DFT results

An O atom (bonded to 1 In, 1 Ga and 2 Zn; 3.78 Å from the defect) at interstitial H (charge +1; as a hydroxyl; nearest metals Ga at 2.3 Å, In at 2.6 Å, Ga at 2.6 Å, Zn at 2.7 Å and Ga at 2.9 Å) in InGaZnO$_{4}$ with an amorphous structure was studied in r2SCAN (remark: not checked against measurements; a learned potential made the glass; without the cell's charged background, about 0.2 eV higher per unit of positive charge; with the core hole its sign may differ), where its initial-state O 1s core-level shift (CLS) from the mean O binding energy in the defect-free film equals 0.33 eV and its change in the atom's initial-state O 1s binding energy on introducing the defect equals 0.21 eV.